{"formula": "K₂AsBr₅", "sg": "#5", "xc": "GGA-PBEsol", "computed direct gap E_g,dir [eV]": 1.995}
{"formula": "Gd₂O₃", "sg": "#12", "case": "lattice parameters set to In₂O₃ values", "xc": "HSE", "computed energy gap [eV]": 5.04, "measured": "unstrained Gd2O3 (bixbyite, Ia-3): band gap = 5.3 eV"}